Calculated properties

amorphous GaZnO_x (Ga/Zn = 1/1), Zn atom (neighbours O at 1.80, 1.88 and 1.98 Å; nearest metal Zn at 2.71 Å; 2.51 Å from the defect) at an O vacancy (charge +2; the missing O was bonded to 2 Ga and 2 Zn; nearest metals Ga at 1.8 Å, Ga at 2.4 Å, Zn at 2.5 Å, Zn at 2.8 Å and Zn at 2.8 Å) | LAK ΔSCF on r2SCAN geometries (remark: not checked against measurements; a learned potential made the glass; includes a lasting rearrangement of the glass; without the cell's charged background, about 0.2 eV higher per unit of positive charge) | XPS chemical shift ΔE_b of the Zn 2p level relative to its mean in the defect-free film: 0.39 eV
AlN (P63mc), Zr on Al's site at the prismatic stacking fault on (11-20), with a shift of 1/2[1-101], charge +1 | HSE06 on r2SCAN geometries (remark: not checked against measurements) | ΔE_seg (site adjacent to the fault plane, nearest position, negative = segregation favored): -0.151 eV
(100)-oriented orthorhombic Hf0.5Zr0.5O2 on amorphous SiO2, Hf atom (bonded to 7 O at 2.04 to 2.29 Å; 2.5 Å from the defect's centre; 1.4 Å into the orthorhombic Hf0.5Zr0.5O2 from the interface) at an O vacancy (charge +2; 0.7 Å into the amorphous SiO2 from the interface) in a stack | HSE06 ΔSCF (remark: atoms' shifts narrowly missed their lab check; one small model of the interface; the alloy is an ordered stand-in; atoms move off their sites; the frozen core made Hf's shifts 21% too large in test molecules) | core-level Hf 4f binding-energy shift (relative to the mean line inside the orthorhombic Hf0.5Zr0.5O2 without the defect): 0.72 eV
trigonal YOF, tantalum-on-yttrium substitution (Ta_Y) | DD-RSH-CAM | upper limit of the stable charge-state range: 2 e